First-principles data

## fluorinated anatase TiO₂(101) carrying 5.2 on-top (terminal) and 5.2 bridging F per square nanometre, etch step *TiF2 + HCl(g) → *TiF2-Cl + H (on 1 O) (HCl splitting its H-Cl bond), 1.16 nm² surface cell
r²SCAN+rVV10 results
Ti-Cl distance at the transition state (a bond that the reaction forms): 2.54 Å
scissile Cl–H bond length in the transition structure: 1.58 Å
ν_imag(TS) (lower bound): 365 1/cm